Calculated properties

When Ru2ZrPb3O9 [Cmmm] is calculated with SevenNet-0 (machine-learned potential), the formation energy is -1.44 eV per atom. When AlFeZr [Amm2] is calculated with DFT (PBE), the formation energy is -0.42 eV per atom. When PbFCl-type CaFBr [P4/nmm] is calculated with DFT (PBEsol), the formation energy is -3.10 eV per atom. When Cd2SnPb2Te5 [R3m] is calculated with DFT (PBEsol), the formation energy is -0.31 eV per atom. We ran PBEsol+D3 on AlAuCl4 [C2/m] and found that its formation energy is -1.21 eV per atom. We ran DFT (PBE) on Si5C3Ge2 [R3m] and found that its formation energy is 0.14 eV per atom. We ran DFT (PBE) on CuSbSe2O8 [Pm] and found that its formation energy is -0.47 eV per atom. When TaZrSi2 [Immm] is calculated with DFT (PBEsol), the formation energy is -0.45 eV per atom. When Ti3ZrSi3Ge [Pm] is calculated with LAK (remark: doubtful: it includes the strain energy of another functional's geometry), the formation energy is -0.69 eV per atom. When GaAl3B2N6 [P3m1] is calculated with DFT (LDA), the formation energy is -1.22 eV per atom. When AgLu2Ge2 [P4/mbm] is calculated with DFT (PBE), the formation energy is -0.64 eV per atom. When FeCo3PtNi3 [P-4m2] is calculated with DFT (PBE) (remark: doubtful: it includes the strain energy of another functional's geometry), the formation energy is -0.03 eV per atom. We ran DFT (PBEsol) on SnZrSr2O6 [P4mm] and found that its formation energy is -2.85 eV per atom. When Ti6CN5 [P-3m1] is calculated with PET-MAD-S 1.6 (machine-learned potential), the formation energy is -1.85 eV per atom. When a two-dimensional structure of ordered W0.5Mo0.5O3 is calculated with DFT (PBE), the formation energy is -2.01 eV per atom. When Pb2Cs2Cl3I3 [P-4m2] is calculated with DFT (PBEsol), the formation energy is -1.33 eV per atom. When AuCd [P-6m2] is calculated with DFT (PBEsol), the formation energy is -0.11 eV per atom. As measured, AuCd (phase not stated) has a formation enthalpy of -9.28 kcal/mol (298.15 K). When InYN2 [Pm] is calculated with DFT (PBE) (remark: doubtful: it includes the strain energy of another functional's geometry), the formation energy is -0.71 eV per atom. When ZrSi5C6 [P3m1] is calculated with PET-OMAD-S (machine-learned potential), the formation energy is -0.13 eV per atom. We ran AM05 on HfAl2BaO6 [Imm2] (remark: doubtful: it includes the strain energy of another functional's geometry) and found that its formation energy is -3.11 eV per atom. We ran PET-OMat-S (machine-learned potential) on Ta2NbAl6 [C222] and found that its formation energy is -0.11 eV per atom. We ran DFT (PBEsol) on Ga4Cr [C2/m] (remark: doubtful: it includes the strain energy of another functional's geometry) and found that its formation energy is 0.07 eV per atom. We ran DFT (r2SCAN) on InSbNAs [P3m1] and found that its formation energy is 0.28 eV per atom. We ran DFT (PBE) on MgHfO3 [R3c] and found that its formation energy is -3.22 eV per atom.